| formula | symmetry | functional | remark | result |
|---|---|---|---|---|
| ZnS0.375Te0.625/Zn0.9375Mg0.0625Se on GaAs(001) | - | HSE06+SOC | - | ΔE_c (second layer relative to the first layer) -0.308 eV; ΔE_v (first layer relative to the second layer) 0.875 eV; calculated band gap E_g of the first layer 1.80 eV; calculated band gap E_g of the second layer 2.37 eV |
| C2/c Ta2O5(100) deposited on C2/c SnNb2O6(100) | - | r²SCAN+rVV10 with HSE06 band edges | - | ΔE_v (film relative to the substrate) -2.83 eV; ΔE_c (film relative to the substrate) -0.626 eV |
| Na2SrLa2ZrTi2O11 | P4bm | r²SCAN | - | heat of formation -3.3 eV atom⁻¹ |
| Fm-3m SrF2(110)/Pmc21 AlInN2(100) [wurtzite (11-20)] stack | - | r²SCAN+rVV10 | - | work of separation (WoS) 1.05 J/m^2; minimum distance across the interface d_min 1.78 Å; interfacial dipole energy -2.60 eV |
| Fm-3m Al(111) on Pna21 MgSiN2(100) | - | r²SCAN+rVV10 | this method failed a lab check: work of separation | work of separation (WoS) 1.81 J/m^2 |
| Fm-3m Cu(110)/C2/m NbSb2(20-1) stack | - | r²SCAN+rVV10 | - | work of separation (WoS) 2.24 J/m^2; minimum distance across the interface d_min 2.47 Å; contact potential difference Φ(film) − Φ(substrate) -0.282 eV |
| HfWC2 | P63/mmc | r²SCAN | - | calculated electronic band gap 0.0 eV |
| Fm-3m Co2FeAl(111)/P63/mmc BN(0001) stack | - | r²SCAN+rVV10 | - | minimum distance across the interface d_min 2.19 Å; interfacial dipole energy 1.01 eV |